When monoclinic (P21/c) ZrO2 with Nb on 12.5% of cation sites and N on 6.25% of anion sites (fully relaxed, single Zr28Nb4O60N4 SQS) is calculated with r2SCAN+rVV10, the mean Bader charge on Nb atoms is 2.76 e, the mean Bader charge on Zr atoms is 2.67 e, the mean Bader charge on O atoms is -1.33 e and the mean Bader charge on N atoms is -1.56 e.
When polar orthorhombic (Pca21) ZrO2 with Ba on 3.12% of the cation sites and Nb on 6.25% of the cation sites (fully relaxed, single Zr29Nb2BaO64 SQS) is calculated with r2SCAN+rVV10, the mean Bader charge on Nb atoms is 2.88 e, the mean Bader charge on Zr atoms is 2.69 e, the mean Bader charge on Ba atoms is 1.54 e and the mean Bader charge on O atoms is -1.33 e.
When (Nb, N)-codoped Hf0.5Zr0.5O2 in the antipolar Pbca structure (12.5% cation and 6.25% anion substitution, respectively) (fully relaxed, single Hf14Zr14Nb4O60N4 SQS) is calculated with r2SCAN+rVV10, the mean Bader charge on Nb atoms is 2.77 e, the mean Bader charge on Hf atoms is 2.72 e, the mean Bader charge on Zr atoms is 2.67 e, the mean Bader charge on N atoms is -1.55 e and the mean Bader charge on O atoms is -1.34 e.
We ran r2SCAN+rVV10 on monoclinic (P21/c) ZrO2 with Nb on 3.12% of the cation sites and N on 1.56% of the anion sites (stress-free, one quasi-random Zr31NbO63N cell) and found that its mean Bader charge on Nb atoms is 2.77 e, its mean Bader charge on Zr atoms is 2.68 e, its mean Bader charge on O atoms is -1.34 e and its mean Bader charge on N atoms is -1.59 e.
When tetragonal ZrO2:Ca,Nb (P42/nmc, 3.12% Ca and 6.25% Nb relative to all cations) (fully relaxed, single Zr29Nb2CaO64 SQS) is calculated with r2SCAN+rVV10, the mean Bader charge on Nb atoms is 2.84 e, the mean Bader charge on Zr atoms is 2.70 e, the mean Bader charge on Ca atoms is 1.59 e and the mean Bader charge on O atoms is -1.34 e.
When tetragonal HfO2:Ca,Nb (P42/nmc, 3.12% Ca and 6.25% Nb relative to all cations) (fully relaxed, single Hf29Nb2CaO64 SQS) is calculated with r2SCAN+rVV10 (remark: the tetragonal cell is distorted, and is tetragonal only on average), the mean Bader charge on Nb atoms is 2.87 e, the mean Bader charge on Hf atoms is 2.74 e, the mean Bader charge on Ca atoms is 1.59 e and the mean Bader charge on O atoms is -1.36 e.
When polar orthorhombic (Pca21) HfO2 with Nb on 3.12% of the cation sites and N on 1.56% of the anion sites (stress-free, one quasi-random Hf31NbO63N cell) is calculated with r2SCAN+rVV10, the mean Bader charge on Nb atoms is 2.78 e, the mean Bader charge on Hf atoms is 2.73 e, the mean Bader charge on O atoms is -1.36 e and the mean Bader charge on N atoms is -1.59 e.